Simulation summary

formula, system, theory, result
"CF4 adsorbed on hydroxylated monoclinic HfO2(-111), with 2.3 terminal OH and 2.3 bridging OH per nm²", "coverage 0.76 per nm², intact", r²SCAN+rVV10, "surface deformation energy 0.01 eV; deformation energy of the adsorbate 0.01 eV; interaction term of the adsorption energy, with adsorbate and surface in their deformed geometries -0.44 eV; E_c^nl contribution to E_ads -0.23 eV; adsorption-induced change in zero-point energy 0.02 eV; top harmonic vibrational wavenumber of the adsorbate 1262 cm⁻¹"
"Al(NMe2)3 adsorbed on bare Si(100), with buckled dimers (p(2×2))", "coverage 0.85 per nm², intact", r²SCAN+rVV10, "surface deformation energy 0.88 eV; deformation energy of the adsorbate 3.11 eV; interaction term of the adsorption energy, with adsorbate and surface in their deformed geometries -7.91 eV; E_c^nl contribution to E_ads -0.64 eV"